{"formula": "L12 AuAg₃", "sg": "Pm3̄m", "xc": "DFT-PBEsol", "bulk modulus K [GPa]": 133}
{"formula": "InGa₃Al₂N₆", "sg": "P3m1", "xc": "DFT-PBEsol", "CBM effective mass [m₀]": 0.20}
{"formula": "lithium bismuthate (LiBiO₃)", "sg": "R3̄c", "xc": "HSE06@PBE", "calculated bandgap [eV]": 1.49, "measured": "LiBiO3 (Pccn): optical gap = 1.7 eV (diffuse reflectance)"}
{"formula": "TlCuAl₂O₄", "sg": "P6̄m2", "xc": "DFT-PBE", "volumetric mass density [g/cm³]": 6.786, "average nearest-neighbour interatomic distance [Å]": 1.973, "a [Å]": 2.943, "cell parameter along the c axis [Å]": 12.59, "average of the 2 shortest interatomic distances from the Tl site [Å]": 2.532}
{"formula": "WMo₃Se₅Te₃", "sg": "P3m1", "xc": "DFT-PBE", "calculated bandgap [eV]": 0.24}
{"formula": "Janus MoSSe", "case": "lattice fixed to that of GeSSe", "xc": "DFT (LDA)", "remark": "doubtful", "average DOS within approximately ±0.2 eV of the Fermi level [states/eV per atom]": 0.425}
{"formula": "BaCaRuO4", "sg": "I4mm", "xc": "DFT (LDA)", "calculated bandgap [eV]": 0.00}
{"formula": "MgFe3Se4", "sg": "P-4m2", "case": "spins ferromagnetic", "xc": "rev-vdW-DF2", "calculated bandgap [eV]": 0.00}
{"formula": "Mo2Pt4NiSi5", "sg": "Pm", "case": "+2% uniaxial strain along [001], other dimensions held", "xc": "DFT-r2SCAN", "average DOS within approximately ±0.4 eV of the Fermi level [states/eV per atom]": 0.437, "strain energy per atom [meV atom⁻¹]": 5.317, "longitudinal stress in uniaxial tension (+) or compression (−) [GPa]": 5.718}
{"formula": "BaGe₂V₂O₈", "sg": "P3̄m1", "xc": "PBE+U", "mean atomic volume [Å³/atom]": 18.4}
{"formula": "ordered Sn₀.₁Si₀.₄Ge₀.₅", "sg": "I4̄m2", "xc": "GFN1-xTB (tight binding)", "Debye temperature Θ_D from the average sound velocity [K]": 331.0}
{"formula": "CoNi₄Cu₅", "sg": "P6̄m2", "case": "-1.5% isotropic strain within the (0001) plane", "xc": "PET-OMat-S (machine-learned potential)", "mean atomic volume [Å³/atom]": 11.0}
{"formula": "ZnCr2O4", "sg": "I41/amd", "xc": "PET-OMat-S+D3(BJ) (machine-learned potential)", "remark": "doubtful", "G_H [GPa]": 84.21, "Hill Young's modulus E_H [GPa]": 217.9, "ν_VRH": 0.294, "polycrystalline P-wave velocity [km s⁻¹]": 7.466, "shear sound speed (polycrystalline) [km s⁻¹]": 4.035, "Debye temperature Θ_D from the average sound velocity [K]": 608.4}
{"formula": "Bi₂MnFeO₆", "sg": "R3", "case": "+2% isotropic strain within the (0001) plane", "xc": "MACE-MPA-0 (machine-learned potential)", "strain energy per atom [meV atom⁻¹]": 14.89, "mean in-plane normal stress in the tension-positive convention [GPa]": 4.849}
{"formula": "Ni₂NH", "sg": "P4̄m2", "case": "P = 8 GPa", "xc": "DFT-PBEsol", "mean atomic volume [Å³/atom]": 7.7}
{"formula": "ordered ZrSe₀.₅Te₁.₅", "sg": "P3̄m1", "xc": "DFT (LDA)", "remark": "doubtful: it includes the strain energy of another functional's geometry", "formation energy [eV per atom]": -0.88}
{"formula": "BiP3Se2Te4", "sg": "Imm2", "case": "at 6 GPa", "xc": "vdW-DF-C09", "average DOS within approximately ±0.2 eV of the Fermi level [states/eV per atom]": 0.507}
{"formula": "RbSn₂Sb₃O₁₂", "sg": "R3̄", "xc": "PBEsol+D3", "hole effective mass (harmonic mean over directions) [m₀]": 5.284}
{"formula": "HfTaTi₂Si₄", "sg": "Pmmm", "xc": "DFT-PBEsol", "formation energy [eV per atom]": -0.51}
{"formula": "α-tin(II) pyrophosphate", "sg": "P2₁/c", "case": "-0.5% isotropic strain within the (001) plane", "xc": "DFT (LDA)", "strain energy per atom [meV atom⁻¹]": 0.218, "mean in-plane normal stress in the tension-positive convention [GPa]": -0.493}
{"formula": "lithium bromide (LiBr)", "case": "atomically thin sheet, biaxial strain ε_∥ = +3.2%", "xc": "LAK", "remark": "without LO-TO splitting", "ω_max(Γ) [1/cm]": 364}
{"formula": "CoFe", "sg": "R3̄m", "xc": "DFT-PBE", "remark": "doubtful: it includes the strain energy of another functional's geometry", "total energy with respect to the CsCl structure type [meV atom⁻¹]": 131.8}
{"formula": "WHfSSe₃", "sg": "P3m1", "case": "lattice fixed to that of WMoSSe₃", "xc": "r2SCAN+D3(BJ)", "average DOS within approximately ±0.2 eV of the Fermi level [states/eV per atom]": 0.182}
{"formula": "Ga₃Al₄As₇", "sg": "R3m", "case": "R3m configuration, 14% heteroatomic pairs", "xc": "GFN1-xTB (tight binding)", "E_rel (reference: R3m ordering, 29% unlike pairs) [meV atom⁻¹]": 7.282}